Calculated properties

When the recoil ejection of Cl from the surface of pristine W(110) after an uptake of 4.7 Cl atoms nm⁻² (PKA: outermost Cl with 3 Cl–W bonds to the surface, E$_{PKA}$ = 4.457 eV, direction: outward normal, cell: 0.85 nm², temperature: 0 K, one trajectory) is calculated with r2SCAN molecular dynamics, the restoring force F acting on the recoiling Cl atom at 10.52 fs is 1.95 eV/Å, the restoring force F acting on the recoiling Cl atom at 23.13 fs is 1.81 eV/Å, the restoring force F acting on the recoiling Cl atom at 38.07 fs is 1.40 eV/Å, the restoring force F acting on the recoiling Cl atom at 52.86 fs is 1.02 eV/Å, the restoring force F acting on the recoiling Cl atom at 73.99 fs is 0.56 eV/Å and the restoring force F acting on the recoiling Cl atom at 98.76 fs is 0.32 eV/Å.
We ran r2SCAN molecular dynamics on the recoil ejection of Cl from the surface of β-Si3N4(0001) with 6.0 NH2 and 6.0 NH per nm², then modified (added HCl: 0.7 per nm²) (kick along the outward normal to the Cl atom, which has no covalent bonds to the surface and is outermost, 1.50 nm² cell at 0 K, one trajectory after a recoil of 5.736 eV) and found that its restoring force F acting on the recoiling Cl atom at 10.3 fs is 0.71 eV/Å, its restoring force F acting on the recoiling Cl atom at 19.3 fs is 0.92 eV/Å, its restoring force F acting on the recoiling Cl atom at 28.3 fs is 0.90 eV/Å, its restoring force F acting on the recoiling Cl atom at 38.8 fs is 0.76 eV/Å and its restoring force F acting on the recoiling Cl atom at 49.3 fs is 0.60 eV/Å.
When the recoil ejection of Cl from the surface of initially bare TiN(100), then modified (N replaced by 3 Cl: 2.8 per nm²) (PKA: outermost Cl with 2 Cl–Ti bonds to the surface, E$_{PKA}$ = 6.832 eV, direction: outward normal, cell: 0.71 nm², temperature: 0 K, one trajectory) is calculated with r2SCAN molecular dynamics (remark: the fragment may still share charge with the slab where its flight was stopped), the restoring force F acting on the recoiling Cl atom at 75.65 fs is 0.97 eV/Å, the restoring force F acting on the recoiling Cl atom at 93.2 fs is 0.59 eV/Å and the restoring force F acting on the recoiling Cl atom at 109.17 fs is 0.31 eV/Å.
We ran r2SCAN molecular dynamics on the recoil ejection of Cl from the surface of Cu(100), with half a layer of Cl in fourfold hollows (c(2×2)) (PKA: outermost Cl with 4 Cl–Cu bonds to the surface, E$_{PKA}$ = 3.755 eV, direction: outward normal, cell: 1.01 nm², temperature: 0 K, one trajectory) (remark: the fragment may still share charge with the slab where its flight was stopped) and found that its restoring force F acting on the recoiling Cl atom at 13.28 fs is 1.68 eV/Å, its restoring force F acting on the recoiling Cl atom at 24.74 fs is 1.62 eV/Å, its restoring force F acting on the recoiling Cl atom at 40.91 fs is 1.22 eV/Å, its restoring force F acting on the recoiling Cl atom at 60.56 fs is 0.77 eV/Å, its restoring force F acting on the recoiling Cl atom at 79.95 fs is 0.39 eV/Å and its restoring force F acting on the recoiling Cl atom at 106.24 fs is 0.23 eV/Å.
When the recoil ejection of Cl from the surface of hydroxylated monoclinic HfO2(-111), with 2.3 terminal OH and 2.3 bridging OH per nm², then modified (OH replaced by Cl: 3.1 per nm²) (6.889 eV Cl recoil perpendicular to and away from the surface, site 0.28 Å below the outermost atom, 2 Cl–Hf surface bonds, cell area 1.31 nm², 0 K, one run) is calculated with r2SCAN molecular dynamics (remark: the fragment may still share charge with the slab where its flight was stopped), the restoring force F acting on the recoiling Cl atom at 80.75 fs is 0.46 eV/Å.
We ran r2SCAN molecular dynamics on the recoil ejection of Cl from the surface of Si(111), with one H on each top Si atom, then modified (H replaced by Cl: 5.2 per nm²) (kick along the outward normal to the Cl atom, which has 1 Cl-Si bond to the surface and is outermost, 1.15 nm² cell at 0 K, one trajectory after a recoil of 4.949 eV) and found that its restoring force F acting on the recoiling Cl atom at 10.27 fs is 2.76 eV/Å, its restoring force F acting on the recoiling Cl atom at 22.85 fs is 2.35 eV/Å, its restoring force F acting on the recoiling Cl atom at 38.25 fs is 1.81 eV/Å, its restoring force F acting on the recoiling Cl atom at 58.05 fs is 0.92 eV/Å and its restoring force F acting on the recoiling Cl atom at 84.45 fs is 0.29 eV/Å.